DFT results

the gas-phase reaction GaCl3(PMe3) → GaCl3 + PMe3
functional: a collision-limit estimate on CCSD(T)//PBE0-D3(BJ)
remark: not checked against measurements
upper limit of log10 k∞ (k∞ in s⁻¹) at 200 °C: 2.2
upper limit of log10 k∞ (k∞ in s⁻¹) at 300 °C: 5.0
upper limit of log10 k∞ (k∞ in s⁻¹) at 400 °C: 7.0

amorphous SiO2 with 4.1 OH per nm², MoCl5 adsorbed, 1.45 nm² cell
functional: rev-vdW-DF2//r2SCAN+rVV10
remark: not checked against measurements; one patch of a glass that a learned potential made; the slab has a lower form
molecular ΔE_ads (negative for binding): -0.90 eV

an extra Ir atom in amorphous HfSiO4, charge +1, mean over cells
functional: DFT-r2SCAN
remark: a learned potential made the glass
Q_Bader(Ir) at the initial minimum of the migration path: 0.52 e
net spin moment at the initial site of the migration path: 0 μB
closest-atom distance from Ir at the starting site for migration: 2.01 Å
elastic strain energy of the glass network at the start of migration: 4.16 eV

O interstitial in amorphous In-Ga-Zn-O (In:Ga:Zn = 3:1:1), at a site where it rests at charge 0 as a peroxide ion, with O bonded to In at 2.23 Å, In at 2.26 Å, and O bonded to In at 2.08 Å, Ga at 2.14 Å, Fermi level at the conduction band minimum, against ½O2
functional: HISS
remark: a learned potential made the glass; not checked against measurements, and a related check on crystals missed; a single hole may be bound too weakly; one site in one model
defect formation energy, q = -1: 0.38 eV

(100) silicon with a 2×1 dimer reconstruction and every dimer atom singly H-terminated, etch step (*Si)2(*SiH)SiH + HCl(g) → (*Si)2SiHCl + *SiH2 (HCl breaking the Si-Si dimer bond; biaxially strained by -2%), in-plane cell area of 1.14 nm²
functional: rev-vdW-DF2//r2SCAN+rVV10
remark: not checked against measurements
pre-reaction adsorption energy (negative = favorable): -0.15 eV
E(product) − E(separated reactants): -0.85 eV

ZrO2 in the tetragonal P42/nmc structure with Ba replacing 3.12% of the cations, charge-balanced by vacancies on 1.56% of the O sites, in-plane lattice fixed to the polar phase's (111) plane at +2% biaxial strain, most stable orientation of this phase, one Zr31BaO63 special quasirandom structure
functional: r2SCAN+rVV10
remark: not checked against measurements; the tetragonal cell is distorted, and is tetragonal only on average
min(apc, bpc, cpc): 5.133 Å
intermediate pseudocubic lattice constant: 5.156 Å
length of the longest pseudocubic cell edge: 5.238 Å

C40 niobium disilicide (P6222, #180), structure optimized with r2SCAN
functional: LAK
average Fermi velocity: 5.06 ×10⁵ m/s

gas-phase reaction GaMe2(OiPr) + H2O → GaMe2(OH) + iPrOH
functional: r2SCAN-D4//PBE0-D3(BJ)
remark: not checked against measurements
ΔH_rxn at 298 K: 1.9 kJ/mol

Ta- and N-doped o-HfO2 (Pca2₁), Ta on 6.25% of cation sites and N on 3.12% of anion sites, σ = 0, single SQS configuration, Hf30Ta2O62N2
functional: r2SCAN+rVV10
εr^S (static, mean): 21.9
ε11^S (static, a = long axis): 19.2
κ along b (static, fixed strain): 23.6
static relative permittivity εr along the polar c-axis at constant strain: 22.8

non-crystalline In–Ga–Zn oxide with [In]:[Ga]:[Zn] = 2:1:1, Ga atom (neighbours O at 1.88, 1.92, 1.97 and 1.98 Å; H at 1.78 Å; nearest metal Zn at 3.04 Å; 1.78 Å from the defect) at interstitial H (charge -1; as H on metal; nearest metals Ga at 1.8 Å, In at 2.0 Å, Zn at 2.5 Å, In at 3.1 Å and Ga at 3.2 Å)
functional: DFT-r2SCAN
remark: such values missed their lab check; a learned potential made the glass; usually not the lowest form at this charge; the sign means little, as η is near 1
C_Q(⁷¹Ga): 2.6 MHz
EFG tensor asymmetry: 0.98

polar o-Hf0.5Zr0.5O2 with 12.5% of the cations replaced by Y and 3.12% of the O sites left vacant as compensation, (111) thin film under -2% epitaxial strain, equal biaxial, one Hf14Zr14Y4O62 SQS supercell, single-domain, Cartesian 1 along the longest lattice vector of the polar cell, 3 along +P with fluorite as the zero of polarization
functional: DFT-PBEsol
remark: not checked against measurements
piezoelectric strain coefficient d33,f of a clamped thin film, normal to the film plane: -2.35 pm/V

amorphous In-Ga-Zn oxide (In:Ga:Zn = 1:3:6), O vacancy (charge +1; the missing O was bonded to 3 In and 1 Zn; nearest metals In at 2.3 Å, Zn at 2.5 Å, In at 2.5 Å, In at 2.6 Å and In at 3.0 Å)
functional: DFT-HSE06
remark: not checked against measurements; a learned potential made the glass; it may ionize in a larger cell
relative energy referenced to the average of the two adjacent charge states (if positive, not stable at any Fermi level): 0.30 eV

gas-phase reaction SiCl3OC(CH3)(CHC(CH3)(O)) → CH3CCC(CH3)O + SiCl3OH
functional: r2SCAN+rVV10//PBE0-D3(BJ)
remark: the same calculation in ωB97M-V missed its lab check on main-group barriers
activation enthalpy of an individual reaction step at 298 K: 305.4 kJ/mol

a 2-atom Mo cluster on a free monolayer of MoS2, with one top S in 16 missing, lowest form found, unreacted with the surface
functional: rev-vdW-DF2
remark: the same calculation in r2SCAN+rVV10 missed its lab check; each separated part has a vacancy of its own; rests on an intact structure that is metastable against reacting with the surface; the flat form isn't level
binding energy per atom relative to isolated adatoms (positive = bound): 0.20 eV
energy cost of splitting off one atom as an isolated adatom: 0.41 eV

hydroxylated monoclinic HfO2(-111), with 2.3 terminal OH and 2.3 bridging OH per nm², reaction O-H* + O-Hf(NEt2)3* → (O)2Hf(NEt2)2* + HNEt2 (later ligand exchange; following O-H* + Hf(NEt2)4 → O-Hf(NEt2)3* + HNEt2; the grafted Hf is bonded to two O of the surface), 1.31 nm² cell
functional: r2SCAN+rVV10
remark: not checked against measurements
reaction energy including product desorption: 1.22 eV
ΔEr at the best site identified, products at infinite separation: 0.60 eV
reaction energy with products still adsorbed: 0.28 eV
E_des (product): 0.94 eV

gas-phase reaction WOCl4(OMe2) → WOCl4 + Me2O
functional: ωB97M-V//PBE0-D3(BJ)
remark: this method missed its lab check
BDE at 298 K: 70.2 kJ/mol
ΔrG (298 K, 1 bar): 24 kJ/mol
ΔrG (500 K, 1 bar): -9 kJ/mol
ΔrG (700 K, 1 bar): -40 kJ/mol

bare AlN(10-10), surface Al atom (bonded to 3 N, and to F of the adsorbate; level with the adsorbate-free surface's top heavy atom; Al-N 1.82 to 2.05 Å, Al-adsorbate F 1.76 Å) beside intact adsorbed WF6, coverage 1.08 per nm²
functional: r2SCAN ΔSCF on r2SCAN+rVV10 geometries
remark: its lab check passed, but had no case like this; partly dissociated, with a bond stretched by over 18%; its calibration, in a metal, may not carry over; at best metastable, as a reacted form is lower
Al 2p3/2 core ionization energy (relative to the vacuum level of the surface with no adsorbate, calibrated using one experimental peak): 79.25 eV

Ce-substituted Pbca HfO2 (antipolar orthorhombic), Ce/(all cations) = 6.25%, in-plane lattice fixed to the polar phase's (111) plane at +3% biaxial strain, most stable orientation of this phase, one Hf30Ce2O64 special quasirandom structure
functional: DFT-PBEsol
remark: not checked against measurements
calculated E_gap (counting any defect levels): 2.02 eV

bare W(110), tetrakis(dimethylamido)hafnium adsorbed on a full inhibitor layer of 3-hexyne (bound by hexyne → C6H9* + ½ H2; 3.4 per nm²), 1.48 nm² cell, gas at 10 Pa
functional: transition-state theory on optB88-vdW//r2SCAN+rVV10
remark: not checked against measurements; with estimated vibrations
common logarithm of the fraction of sites occupied by the intact molecule at equilibrium at 250 °C, disregarding reactions: -7.3

gas-phase HfCl4(PH3) fragmenting into HfCl3(PH3) and atomic chlorine
functional: B2GP-PLYP-D3(BJ)//ωB97X-D3(BJ)
remark: not checked against measurements
bond dissociation energy D_0: 5.15 eV

zinc-blende GaAs (F-43m), interstitial Sn, in the lowest form on its migration path
functional: DFT-HSE06
remark: a rival form or path lies close; the same calculation in r2SCAN missed its lab check
minimum eigenvalue of the elastic dipole tensor P(q = +2), electron chemical potential at the VBM (positive for a defect that expands the host): 15.1 eV
middle eigenvalue of the elastic dipole tensor, charge state +2, EF at the valence band maximum (positive for lattice expansion): 15.1 eV
P1 in the +2 charge state for EF = Ev (elastic dipole principal values ordered P1 ≥ P2 ≥ P3, positive for dilatation of the crystal): 15.4 eV

Nb4B3C2 (Cmcm, #63), after r2SCAN structural relaxation, unit cell with c < a < b
functional: PBEsol + Boltzmann transport with a constant relaxation time
remark: the same calculation in r2SCAN missed its lab check on Hall coefficients for a constant mean free path; so anisotropic that a polycrystal's value can lie far from the mean
ordinary Hall coefficient for B ∥ a and ωcτ ≪ 1 at 295 K (RH < 0 for electrons): -2.76 ×10⁻¹⁰ m³/C
weak-field ordinary Hall coefficient at 295 K with the magnetic field along the b axis: -6.05 ×10⁻¹⁰ m³/C
ordinary weak-field Hall coefficient at 295 K with the field along the c axis (negative for electron-like carriers): -2.46 ×10⁻¹⁰ m³/C
directional mean of the ordinary Hall coefficient for ωcτ ≪ 1 at 295 K (RH < 0 for electrons): -3.76 ×10⁻¹⁰ m³/C

non-crystalline In–Ga–Zn oxide with [In]:[Ga]:[Zn] = 2:1:2, In atom (bonded to 6 O; to 7 O without the defect; 3.26 Å from the defect) at interstitial H (charge +1; as a hydroxyl; nearest metals Ga at 2.3 Å, Ga at 2.5 Å, Zn at 2.7 Å, Ga at 3.3 Å and In at 3.3 Å)
functional: DFT-r2SCAN
remark: not checked against measurements; a learned potential made the glass; includes a lasting rearrangement of the glass; without the cell's charged background, about 0.2 eV higher per unit of positive charge; with the core hole its sign may differ
initial-state In 1s core-level binding energy shift relative to the In average in the defect-free film: 0.14 eV
defect-induced initial-state shift in the In 1s binding energy of the same atom: 0.16 eV

Al-Sb bond breaking by H3PO4(aq) in AlSb modeled as an Al(OH)2(H2O)-SbH2 cluster, 3 extra explicit H2O, [etchant] = 1 M, incoming ligand coordinates to the metal first
functional: r2SCAN-D4/SMD//B3LYP-D4
remark: this method missed its lab check; the change with temperature is unreliable; the metal has fewer neighbors than in many solids, so may react far more easily than its film; the metal may hold too few waters; ωB97M-V's barriers on metals are below measured ones
log10 of the per-bond transition state theory rate in s⁻¹ at 80 °C in 1 M etchant: 7.1
log10 of the per-bond transition state theory rate in s⁻¹ at 160 °C in 1 M etchant: 8.0

amorphous InGaO_x (In/Ga = 3/1), In atom (bonded to 6 O; 2.78 Å from the defect) at an O vacancy holding two H (charge +2; as one H on metal and a hydroxyl; the missing O was bonded to 2 In and 2 Ga; nearest metals Ga at 2.0 Å, In at 2.2 Å, Ga at 2.2 Å, In at 2.7 Å and Ga at 3.4 Å)
functional: LAK on r2SCAN geometries
remark: such values missed their lab check, which had only other elements; a learned potential made the glass
¹¹⁵In NQCC (C_Q): 237 MHz

alpha-Al2O3 (R-3c), Cl on O's site next to a vacancy of O, charge +1, atom: Cl with 4 Al at 2.15 to 2.29 Å and 9 O at 2.64 to 2.78 Å, part of the defect
functional: HSE06 ΔSCF on r2SCAN geometries
remark: such values missed their lab check, which had only other elements
Cl 2p core-level shift with respect to Cl_O in the +1 charge state: -0.23 eV

copper (Cu) (Fm-3m, #225), unsupported (110) film with a thickness of 0.76 nm, made, slab of 6 atomic layers, ordered N adlayer (5.5 atoms/nm²) on the top surface, 300 K, transport along [001]
functional: RPBE on rescaled r2SCAN geometries
remark: not checked against measurements
G_ball/W: 4.57 G₀/nm
G_ballistic/A: 0.454 ×10¹⁵ S/m²
ballistic conductance per unit area relative to bulk: 0.432
ratio of electrical conductivity to that of the bulk for a common constant relaxation time: 0.294
ballistic conductance relative to the clean film along the same crystal direction: 0.464

gas-phase dissociative ionization e⁻ + TeH(SiMe3) → Te(SiMe3)⁺ + H + 2 e⁻
functional: ωB97M-V//ωB97X-D3(BJ)
remark: not checked against measurements
thermochemical threshold Eth(0 K): 10.63 eV

an O vacancy near the interface of amorphous Al2O3 on amorphous InGa3Zn2O8, 5.1 Å into the amorphous Al2O3 from interface 2, total charge 0, reaction: the O vacancy + H2 → 2 H on its cations
functional: RPBE
remark: one path at one site in one model; the reactants have a lower arrangement; not checked against measurements
energy barrier from the initial state to the transition state: 0.81 eV
total-energy change from initial to final state: -0.56 eV

RP Sr3Hf2O7, Cmc2_1 (No. 36), relaxed to zero stress, a ≤ b along the ideal RP parent axes
functional: DFT-PBEsol
remark: the same calculation in PBEsol on the r2SCAN+rVV10 structure missed its lab check
high-frequency dielectric constant along a: 4.22
high-frequency relative permittivity ε∞ in the b direction: 4.22
high-frequency relative permittivity parallel to the c axis: 4.19

InGaZnO4 (amorphous, quench rate = 3 K/ps), O atom (bonded to 2 In and 1 Ga; 3.75 Å from the defect) at interstitial H (charge +1; as a hydroxyl; nearest metals Zn at 2.4 Å, Zn at 2.4 Å, In at 2.5 Å, Ga at 2.6 Å and Ga at 2.9 Å)
functional: HSE06 on r2SCAN geometries
remark: such values missed their lab check; a learned potential made the glass; includes a lasting rearrangement of the glass; the sign means little, as η is near 1
¹⁷O C_Q: -3.81 MHz

amorphous Si3N4 with 4.3 NH2 and 4.3 NH per 100 Å² of surface, reaction NH2* + CF3C2H4SH → C3H4F3S* + NH3, 10 Pa gas pressure, 1.16 nm² cell
functional: transition-state theory on optB88-vdW//r2SCAN+rVV10
remark: not checked against measurements; its edge-sharing tetrahedra may be unusually reactive; one patch of a glass that a learned potential made; the slab has a lower form
Arrhenius activation energy for desorption of the gaseous product at 250 °C: 0.45 eV
log10 k_des (k_des in s⁻¹) for the gaseous product at 250 °C: 10.4